Computed values

We ran a collision-limit estimate on PBE0-D3(BJ) on the gas-phase reaction Ti(SiH3)4 → Ti(SiH3)3 + SiH3 (remark: not checked against measurements; a species has a lower, rearranged form) and found that its log10 of an upper bound on the high-pressure rate constant in s⁻¹ (200 °C) is 0.8, its log10 of an upper bound on the high-pressure rate constant in s⁻¹ (300 °C) is 3.9 and its log10 of an upper bound on the high-pressure rate constant in s⁻¹ (400 °C) is 6.1.
We ran PBEsol on HSE06 geometries on C on O's site next to a vacancy of O in monoclinic ZrO2 (P21/c) (charge -1, spin 1/2, on the O site with 4 Zr at a mean 2.21 Å and the O site with 3 Zr at a mean 2.09 Å, about C1 symmetry, nucleus: Zr with 7 O at 2.06 to 2.28 Å, 3.39 Å from the atom with the most spin) (remark: not checked against measurements) and found that its quadrupole coupling eQVzz/h of ⁹¹Zr is -24.4 MHz.
We ran optB88-vdW//rev-vdW-DF2 on the reaction HF* → F* + H* on Si-terminated PtSi(011) (axes b < a < c) (remark: the same calculation in rev-vdW-DF2 missed its lab check) and found that its activation barrier from the adsorbed reactant is 0.33 eV and its energy of the transition state relative to the gas-phase reactant is 0.07 eV.
When the gas-phase reaction AlMe2(nPr) → AlHMe2 + propene is calculated with r²SCAN-D4//PBE0-D3(BJ) (remark: the same calculation in ωB97M-V missed its lab check; the saddle lies below the separated products), the activation enthalpy at 298 K (one step) is 97.3 kJ/mol.
When one N atom replacing one O atom in amorphous In-Ga-Zn oxide (In:Ga:Zn atomic ratio 2:1:2) (site-averaged value) is calculated with HISS (remark: a learned potential made the glass; not checked against measurements, and a related check on crystals missed; a single hole may be bound too weakly), the effective correlation energy U is 0.10 eV.
We ran ωB97M-V//ωB97X-D3(BJ) on the gas-phase dissociation AlMe2(vinyl)⁺ → AlMe(vinyl)⁺ + CH3 (remark: not checked against measurements) and found that its dissociation energy at 0 K is 0.88 eV.
When an unsupported (111) film with a thickness of 0.73 nm, made of cubic Mo (Im-3m) (8-atomic-layer slab, ordered F adsorption on the top side at a coverage of 5.8 × 10¹⁴ atoms/cm²) is calculated with DFT (r2SCAN), the density of states at the Fermi level (per atom of the conductor) is 0.873 states/(eV atom).
When the reaction Si-OH + HF → Si-F + H2O of one molecule with one Si-OH bond in amorphous SiO2 containing one OH for every six silicon atoms (simulated as Si36O75H6) (for a single site chosen for its low-energy transition state, bond length 1.62 Å, the Si under attack bound to 4 O and the departing O to 1 H and 1 Si at 118° to that bond) is calculated with r²SCAN+rVV10 (remark: barely checked against measurements; the glass is a bond-switching model; probably about 0.2 eV too low, to judge by coupled cluster on molecules; the highest of 2 saddles), the transition-state energy (relative to the free gas and the empty glass) is 0.30 eV and the activation barrier (from the molecule's lowest state beside the bond) is 0.93 eV.